Computed values

When Bi₂In₄Se₉ [P3̄c1] is calculated with AMSET without the carriers' screening of phonons (r²SCAN's bands fitted to HSE06's, with spin-orbit coupling), the relative contribution of polar optical phonons to electron scattering in the pure crystal at 300 K is 99 %, the n-type power factor anisotropy at 300 K (AMSET, best-axis peak over worst-axis value at the same doping) is 2.0, the maximum n-type power factor along the best axis at 300 K (AMSET) is 3.6 μW/(cm K²), the n-type electrical conductivity from AMSET at a carrier density of 10¹⁹ cm⁻³ and T = 300 K is 217 S/cm and the AMSET-calculated mobility at 300 K for an electron concentration of 10¹⁹ cm⁻³ is 135 cm2/V·s.
When GeSe₂ [I4̄2d] is calculated with AMSET without the carriers' screening of phonons (r²SCAN's bands fitted to HSE06's, with spin-orbit coupling), the relative contribution of polar optical phonons to electron scattering in the pure crystal at 300 K is 99 %, the n-type power factor anisotropy at 300 K (AMSET, best-axis peak over worst-axis value at the same doping) is 1.7, the maximum n-type power factor along the best axis at 300 K (AMSET) is 8.2 μW/(cm K²), the n-type electrical conductivity from AMSET at a carrier density of 10¹⁹ cm⁻³ and T = 300 K is 32 S/cm and the AMSET-calculated mobility at 300 K for an electron concentration of 10¹⁹ cm⁻³ is 20 cm2/V·s.